Calculated properties

crystal, symmetry, system, theory, remark, result
gaseous NEtMe, -, name: ethylmethylaminyl radical, G0W0@ωB97X-D3(BJ)//ωB97X-D3(BJ), not checked against measurements, "binding energy of occupied level 7 (counted from the highest, with levels of like energy grouped) 14.9 eV; binding energy of occupied level 8 (counted from the highest, with levels of like energy grouped) 15.4 eV; binding energy of occupied level 9 (counted from the highest, with levels of like energy grouped) 15.8 eV; binding energy of occupied level 10 (counted from the highest, with levels of like energy grouped) 16.0 eV; binding energy of occupied level 11 (counted from the highest, with levels of like energy grouped) 16.6 eV; binding energy of occupied level 12 (counted from the highest, with levels of like energy grouped) 19.2 eV"
freestanding (101)-oriented tetragonal ZrO₂ (P42/nmc) thin film with a thickness of 6 cation layers, -, "indexed on a 3.6 × 3.6 × 5.2 Å cell, with 2 H2O taken up on each face, doped with 1 Si for Zr per 45 Å² cell, dopants in the middle layers", r2SCAN+rVV10, not checked against measurements, solution energy (taking up α-cristobalite and giving off monoclinic ZrO2) 1.024 eV per Si
CH₃CH(CH₃)OH(ad) → CH₃CH(CH₃)O(ad) + H(ad) on Cp/Ir(111) (Cp precoverage 1.9 × 10¹⁴ cm⁻²), -, surface cell area 1.61 nm², harmonic transition-state theory on rev-vdW-DF2, "this method missed its lab check on clean surfaces' barriers; the layer has a lower arrangement that the search missed; any barrier to entering the layer is left out; may be too fast, as any rise to the separated fragments isn't counted", "log10 of the reaction probability per collision from the gas (300 °C, if the layer doesn't block it) -2.4"
otherwise H-terminated Ge(111), -, "reaction Cl* + H* → HCl(g) (recombinative desorption) at two neighbouring top atoms (Ge-Cl and Sn-H), 1.25 nm² surface cell", rev-vdW-DF2//r2SCAN+rVV10, r2SCAN+rVV10 missed its lab check on barriers; no saddle was found, activation barrier 1.53 eV
pristine Cu(111), -, "O atom (bonded to C and Ti; one of 2 alike) of intact adsorbed Ti(OMe)4, at a coverage of 1.14/nm²", PBEsol ΔSCF on r2SCAN+rVV10 geometries, "not checked against measurements; the hole is probably overscreened in this small cell; a charge-transfer final state, so the main line may lie higher", "core-level O 1s binding-energy shift (relative to O bonded to C and Ti in gaseous Ti(OMe)4, after adding the adsorbate-free surface's work function) -0.34 eV"
amorphous In-Zn oxide (In:Zn = 1:5), -, "O atom (bonded to 4 Zn; 2.50 Å from the defect) at interstitial H (charge +1; as a hydroxyl; nearest metals Zn at 2.2 Å, Zn at 2.4 Å, Zn at 2.4 Å, Zn at 2.7 Å and In at 2.7 Å)", HSE06 on r2SCAN geometries, such values missed their lab check; a learned potential made the glass; includes a lasting rearrangement of the glass, quadrupole coupling C_Q of ¹⁷O 2.61 MHz
Ni(111) with 4.8 Br per nm² on its terrace, -, "etch step *NiBr + *Br → NiBr2(g) (the Ni is an adatom, and takes Br from the terrace), 0.83 nm² cell", RPBE//r2SCAN+rVV10, not checked against measurements; the open-shell product is less sure, desorption energy of the gaseous product 1.45 eV
gas-phase reaction CHCCHCCO → CHCCCCO + H, -, -, optB88-vdW//PBE0-D3(BJ), -, reaction enthalpy at 298 K 317.7 kJ/mol
monoclinic zirconia, "P2₁/c, #14", "substitutional Cl on the O site next to H at an interstitial site, charge -1, spin 1/2, on the O site with 3 Zr at a mean 2.09 Å, about C1 symmetry, nucleus: Zr with 7 O at 2.05 to 2.34 Å and 1 Cl at 3.28 Å, 4.02 Å from the atom with the most spin", r2SCAN on HSE06 geometries, "hardly checked against measurements for such a metal; much of the isotropic part may be the PAW potential's error; the isotropic part is numerically unsure by about 3 MHz; the orbital term is left out, and may be large; the isotropic part lacks core polarization; in a test radical the isotropic part was over 25% off the all-electron value", isotropic ⁹¹Zr hyperfine coupling a 4.76 MHz
otherwise uncovered (101̄0) surface of GaN, -, "reaction C2H5* + H* → C2H6(g) (recombinative desorption) at two top atoms that face each other across a trough (Ga-C2H5 and N-H), 1.32 nm² surface cell", HSE06-D3(BJ)//r2SCAN+rVV10, r2SCAN+rVV10 missed its lab check on barriers, activation barrier (from the start of the path) 1.54 eV; reverse barrier (from the adsorbed products) 0.74 eV
amorphous indium germanium oxide (In:Ge = 5:1 in atomic ratio) with interstitial hydrogen, -, -, HSE, "a learned potential made the glass; the activation energy is too high, to judge by measurements on In-Ga-Zn oxides", standard deviation over samples of the long-range migration barrier from the deepest site (charge +1) 0.17 eV
HfSiO4, I41/amd, "F on O's site next to P on Si's site, in its lowest form at each charge", HSE, not checked against measurements, lowest principal value of the elastic dipole (positive if it expands the crystal) (charge 0) 0.6 eV; middle principal value of the elastic dipole (positive if it expands the crystal) (charge 0) 2.8 eV; highest principal value of the elastic dipole (positive if it expands the crystal) (charge 0) 8.5 eV
"N,H-codoped polar orthorhombic ZrO₂ (Pca2_1) with N on 3.12% and H on 3.12% of the anion sites", -, "unstressed, Zr₃₂O₆₀N₂H₂ simulation cell, uniform polarization switching through a tetragonal intermediate structure", GGA-PBEsol, the same calculation in r2SCAN+rVV10 missed its lab check; real films switch at far lower fields, intrinsic coercive field from the path's steepest slope (forward) 9.6 MV/cm; intrinsic coercive field from the path's steepest slope (backward) 9.6 MV/cm
hexagonal molybdenum monocarbide (MoC), "P6̄m2, #187", "Ir solute, Δμi ≤ 0 and vacancy E_f ≥ 0 as the only bounds on the rich limits, no limits from other compounds", optB86b-vdW on r2SCAN geometries, not checked against measurements, "equilibrium activation energy of diffusion as an interstitial, from its most stable site (Mo-rich) 9.05 eV; equilibrium activation energy of diffusion as an interstitial, from its most stable site (C-rich) 9.50 eV"
monoclinic hafnium oxide, -, "substitutional Ca on the Hf site next to substitutional Ta on the Hf site, charge 0, spin 1/2, about C1 symmetry, nucleus: O with 2 Hf at 2.04 to 2.11 Å, 1 O at 2.12 Å and 1 Ca at 2.35 Å, with the most spin", HSE, this charge is never the stable one, principal ¹⁷O hyperfine value (smallest in size) 48.4 MHz; principal ¹⁷O hyperfine value (middle in size) 50.2 MHz; principal ¹⁷O hyperfine value (largest in size) -239 MHz; core-polarization part of the isotropic ¹⁷O hyperfine coupling 82.6 MHz
reaction Rh(acac)(cod)* → Rh(cyclo[CH2CH2CHCHCH2CHCHCH])(acac)* + H* on Rh(100), -, "acac: acetylacetonate, cod: 1,5-cyclooctadiene", harmonic transition-state theory on RPBE//rev-vdW-DF2, -, "log10 of the forward rate constant in s⁻¹ (200 °C) 5.8; log10 of the forward rate constant in s⁻¹ (300 °C) 7.0; log10 of the forward rate constant in s⁻¹ (400 °C) 7.9; log10 of the backward rate constant in s⁻¹ (300 °C, per site at unit coverages) 6.8; log10 of the reaction probability per collision from the gas (300 °C) -12.5"
GeSe₂ (amorphous), -, "reaction Ge-Se + NH3 → Ge-NH2 + H-Se of one molecule with one Ge-Se bond, one typical bond, r = 2.38 Å, θ(Ge–Se–Ge) = 80°, nearest neighbors of attacked Ge: 4 Se, of leaving Se: 2 Ge", r2SCAN+rVV10, a learned potential made the glass; a higher saddle may lie on the way, zero-point correction to the transition-state energy (relative to the free gas and the empty glass) -0.04 eV
In-Zn-O in the amorphous phase (In:Zn at. ratio 2:1), -, "In atom (neighbours O at 2.14, 2.14, 2.15, 2.20, 2.29 and 2.31 Å; nearest metal Zn at 2.98 Å; 2.65 Å from the defect) at interstitial H (charge +1; as a hydroxyl; nearest metals Zn at 2.4 Å, In at 2.5 Å, In at 2.6 Å, In at 2.7 Å and Zn at 2.8 Å)", LAK on r2SCAN geometries, "such values missed their lab check, which had only other elements; a learned potential made the glass", quadrupole coupling C_Q of ¹¹⁵In -169 MHz; field-gradient asymmetry η 0.65
gas-phase reaction BMe2(O2CH) → BMe2 + O2CH, -, -, a collision-limit estimate on CCSD(T)//PBE0-D3(BJ), not checked against measurements; a large T1 diagnostic; the program warned about an electronic state, log10 of an upper bound on the high-pressure rate constant in s⁻¹ (200 °C) -41.2; log10 of an upper bound on the high-pressure rate constant in s⁻¹ (300 °C) -30.4; log10 of an upper bound on the high-pressure rate constant in s⁻¹ (400 °C) -22.8
interstitial Y atom in a-SiO₂ with an OH:Si ratio of 1:6, -, "ensemble mean over amorphous models, lowest-energy site in each", PBEsol on r2SCAN geometries, not checked against measurements; the glass is a bond-switching model, transition level above valence band (+3/+1) 1.46 eV; transition level above valence band (+1/0) 4.94 eV
β-Ga₂O₃ (C2/m) with substitutional Re_Ga at a concentration of 1.6×10²¹ cm⁻³ (4.17% of Ga sites), -, "neutral dopants periodically arranged on Cs sites with 6-fold oxygen coordination, undoped lattice constants from r2SCAN, SOC omitted", TASK on r2SCAN geometries, "not checked against measurements; dopant states pin the Fermi level, so the carrier count is an estimate", mean energy of the second-lowest minority-spin Re d level in the conduction band (above the valence band edge) 5.90 eV; bottom of the second-lowest minority-spin Re d level in the conduction band (above the valence band edge) 5.66 eV; top of the second-lowest minority-spin Re d level in the conduction band (above the valence band edge) 6.12 eV; filling of the second-lowest minority-spin Re d level in the conduction band 0.0 %; share on Re of the second-lowest minority-spin Re d level in the conduction band 74 %
"ZnO:Mn (P63mc, [Mn] = 2.6×10²¹ cm⁻³, 6.25% of Zn sites)", -, "regularly spaced neutral dopants, constrained to the pristine r2SCAN cell, no SO coupling", HSE06 on r2SCAN geometries, not checked against measurements; the valence band edge is ill-defined, shift on doping of the lowest level into which the valence band edge splits (majority spin) -0.131 eV; spectral weight of the lowest level into which the valence band edge splits (majority spin) 62 %; shift on doping of the second-lowest level into which the valence band edge splits (majority spin) 0.931 eV; spectral weight of the second-lowest level into which the valence band edge splits (majority spin) 28 %
"silanol-terminated SiO₂ (α-cristobalite, (101) face) with 4.9 single ≡Si–OH sites per nm²", -, "N atom (in C2H7Cl2HfN2; bonded to N, 2 C and Hf) of the adsorbed product of the step O-HfCl3* + Me2NNH2 → O-HfCl2(NHNMe2)* + HCl (earlier: HfCl4 binds at O-H and loses Cl as HCl), at a coverage of 0.61/nm²", PBEsol ΔSCF on r2SCAN+rVV10 geometries, "its lab check passed, but had no case like this; the product may have lower forms", "core-level N 1s binding energy (from the vacuum level of the adsorbate-free surface, calibrated to one measured line) 406.16 eV"
B4 Al₀.₆₇Sc₀.₃₃N with 8.33% As occupancy of the anion site, -, "fully relaxed, one Al₃₂Sc₁₆N₄₄As₄ SQS, uniform switching through the layered hexagonal (P6_3/mmc) structure", r2SCAN+rVV10, not checked against measurements, "switching barrier 208.4 meV per formula unit; energy of the reversed state relative to the start, with the dopants left in place 8.9 meV per formula unit; spontaneous polarization (half the charge switched along c) 105.7 μC/cm²"